Calculated properties

crystal	case	theory	remark	ΔE_seg, most stable site, referenced to the like site in bulk NiSi (negative for binding) [eV]
zinc substituted for silicon at the (011) twin boundary in MnP-structured NiSi	areal solute density 1.51 atoms/nm²	RPBE	not checked against measurements; the solute's site lies off the boundary plane	0.08